{"formula": "Mo4O11", "sg": "Pc", "xc": "r²SCAN+U", "surface oxygen vacancy formation energy [eV]": 3.55}
{"formula": "Mo3La2O12", "sg": "C2/c", "xc": "r2SCAN", "surface oxygen vacancy formation energy [eV]": 4.27}
{"formula": "SnDySbO6", "sg": "P312", "xc": "r2SCAN", "surface oxygen vacancy formation energy [eV]": 1.53}
{"formula": "MoYO3", "sg": "Pnma", "xc": "r²SCAN+U", "surface oxygen vacancy formation energy [eV]": 4.51}
{"formula": "NaZn2O(BO3)", "sg": "P21/c", "case": "element: O", "xc": "r2SCAN", "surface oxygen vacancy formation energy [eV]": 3.28}
{"formula": "cubic perovskite TaKO3", "case": "element: O, face: (3 1 0)", "xc": "r2SCAN", "surface oxygen vacancy formation energy [eV]": 4.84}
{"formula": "Ni3Na2O5", "sg": "P-1", "xc": "r²SCAN+U", "surface oxygen vacancy formation energy [eV]": 2.07}
{"formula": "Ba8HfZr7O24", "sg": "I4/mmm", "xc": "r2SCAN", "surface oxygen vacancy formation energy [eV]": 5.97}
{"formula": "WY3O7", "sg": "Cmcm", "xc": "r²SCAN+U", "surface oxygen vacancy formation energy [eV]": 4.94}
{"formula": "MoCa2O4", "sg": "Pbca", "xc": "r²SCAN+U", "surface oxygen vacancy formation energy [eV]": 4.83}
{"formula": "orthorhombic W3Y2O12", "sg": "Pbcn", "xc": "r2SCAN", "surface oxygen vacancy formation energy [eV]": 4.60}
{"formula": "monoclinic WCdSr2O6", "xc": "r2SCAN", "surface oxygen vacancy formation energy [eV]": 3.08}